DFT results

At the r²SCAN level, the In8 Se1 (332) surface (I4/mmm) shows a surface energy of 0.25 J/m².
At the r²SCAN level, the Ge1 Na1 Sb1 (0001) surface (P63mc) (remark: may be polar) shows a surface energy of 0.62 J/m².